Simulation summary

LAK on r2SCAN geometries predicts that a Zn atom (bonded to 4 O; 2.45 Å from the defect) at interstitial H (charge +1; as a hydroxyl; nearest metals Zn at 2.4 Å, Zn at 2.4 Å, In at 2.6 Å, Zn at 2.8 Å and Zn at 2.9 Å) in non-crystalline In–Ga–Zn oxide with [In]:[Ga]:[Zn] = 3:1:1 (remark: such values missed their lab check; a learned potential made the glass) has a nuclear quadrupole coupling constant C_Q of ⁶⁷Zn of 25.3 MHz.
HSE06 on r2SCAN geometries predicts that a Zn atom (bonded to 4 O; 3.31 Å from the defect) at interstitial H (charge +1; as a hydroxyl; nearest metals Ga at 2.3 Å, Zn at 2.4 Å, Ga at 3.3 Å, Zn at 3.3 Å and Zn at 3.4 Å) in non-crystalline In–Ga–Zn oxide with [In]:[Ga]:[Zn] = 1:3:2 (remark: such values missed their lab check; a learned potential made the glass) has a nuclear quadrupole coupling constant C_Q of ⁶⁷Zn of -40.4 MHz.